Simulation summary

* W5Mo [P-3m1]: r²SCAN ρ_calc 17.72 g/cc, mean distance to the closest neighbouring atom 2.740 Å, length of lattice vector a 4.476 Å, c lattice constant 5.483 Å, first-shell ⟨d⟩ at the W site 2.900 Å
* In2Al2PBi3 [R3m]: r²SCAN ρ_calc 6.113 g/cc, mean distance to the closest neighbouring atom 2.675 Å, length of lattice vector a 4.471 Å, c lattice constant 44.33 Å, mean Bi-site bond distance (CN = 4) 2.816 Å
* ordered In0.8Al0.2P0.8As0.2 [Imm2], biaxially strained by -1.5% in the (010) plane: r²SCANh computed Eg (direct) 1.739 eV, strain energy 5.090 meV per atom, mean in-plane stress σ∥ (positive = tensile) -2.197 GPa
* ordered Hg0.5Cd0.5C2N2S2 [I-4], +3% strain applied along the [100] axis: GGA-PBEsol atomic volume 21.6 A^3/atom
* Na2LaScSeS3 [Pm]: GGA-PBEsol atomic volume 23.0 A^3/atom
* Ta3Au2 [I4/mmm]: GGA-PBEsol atomic volume 17.2 A^3/atom
* Ga4P3Sb [Amm2]: optPBE-vdW atomic volume 23.3 A^3/atom
* Al3BAs3Sb [P3m1]: r²SCAN ρ_calc 4.104 g/cc, mean distance to the closest neighbouring atom 2.389 Å, length of lattice vector a 3.943 Å, c lattice constant 13.17 Å, mean As-site bond distance (CN = 4) 2.423 Å